Computed values

BaMgAu (P31m), neutral magnesium interstitial, supercell size: 27 atoms, reference: pure elements; HSE (remark: doubtful: it includes the strain energy of another functional's geometry); formation energy E_f: 1.42 eV
Nb2W2S5Se3 (P1), chlorine atom occupying a selenium lattice site (site 1 of 3), on 1 of 6 sublattice sites; PET-MAD-S 1.6 (machine-learned potential) (remark: doubtful: it includes the strain energy of another functional's geometry); ΔE_sub: 0.36 eV
Mo3VS5Se3 (P3m1), neutral sulfur-site vacancy (site 2 of 5), supercell size: 36 atoms, reference: pure elements; rVV10; formation energy E_f: 3.18 eV
CaIn2Ir4Ge4, slab cut parallel to the (001) plane, thickness ≈ 13 Å, indices referred to the ordered cell, Pb substituted for the outermost Ge; vdW-DF3-opt1; work function Φ: 4.40 eV
Ga2AlP3 (Cc), neutral aluminum-site vacancy, calculated in a cell of 48 atoms; LDA (remark: doubtful: the moment doesn't fit the electron count, so bands are partly filled on this k-mesh); net magnetic moment of the simulation cell (spin only): 1.26 μB; maximum local spin moment: 0.156 μB
Zr3TiSb2As2 (P3m1), Hf substituting for Zr (site 2 of 3), 1 in 12; r²SCAN+SOC (remark: doubtful: it includes the strain energy of another functional's geometry); ΔE_sub: 0.43 eV
InGaNSb (Pmn2_1), (1 0 0) surface plane, film thickness 11.5 Å; GAM; valence band maximum below the vacuum level: 4.49 eV
TiPd12Sn3 (P4/mmm); optB88-vdW; density of electronic states g(E) within roughly 0.4 eV on either side of the Fermi level: 0.327 states/eV per atom
WNiIrCo (Ama2); r²SCAN; magnetization M: 0.39 μB per atom
HfSe (P6_3/mmc); GGA-PBEsol; density of electronic states g(E) within roughly 0.4 eV on either side of the Fermi level: 0.334 states/eV per atom
Mg2Ir2Al (Immm), neutral Ir vacancy, 30-atom cell; GGA-PBEsol; density of electronic states g(E) within roughly 0.4 eV on either side of the Fermi level: 0.399 states/eV per atom
BaFe2Se4 (I4/m), (1 0 1) surface plane, film thickness 8.6 Å; r²SCAN (remark: not the ground state; doubtful); mean nearest-neighbor separation: 2.373 Å; slab thickness between the outermost nuclei: 8.335 Å; separation of the closest pair of atoms: 2.188 Å